First-principles data

Compound  Method  Remark  D_0 [eV]
gas-phase dissociation ZrCpBr3 → ZrBr3 + Cp  r²SCAN-D4//ωB97X-D3(BJ)  not checked against measurements  4.05